CoSn3 in I41/acd / r²SCAN / heat of formation 0.09 eV per atom
InY4Ge3 in Pmm2 / r²SCAN / heat of formation -0.88 eV per atom
C14H11BrN2O4 in P-1 / r2SCAN+rVV10 / heat of formation -0.14 eV per atom
Al3Rh2La in Cmcm / r²SCAN / heat of formation -0.92 eV per atom
MgPt3Ga3 in R-3 / r²SCAN / heat of formation -0.71 eV per atom
Cs2MoBr2Cl4 in I4/mmm / r2SCAN+U+rVV10 / heat of formation -1.63 eV per atom
C16H18 in C2/c / r2SCAN+rVV10 / heat of formation -0.07 eV per atom
C7H12O4 in C2 / r2SCAN+rVV10 / heat of formation -0.45 eV per atom
Zn8Ni4Sc in I4/mmm / r²SCAN / heat of formation -0.29 eV per atom
C12H13BF2O4 in P-1 / r2SCAN+rVV10 / heat of formation -0.58 eV per atom
V3SiC in Cmcm / r²SCAN / heat of formation -0.63 eV per atom
Mg11Ca3 in Immm / r²SCAN / heat of formation 0.00 eV per atom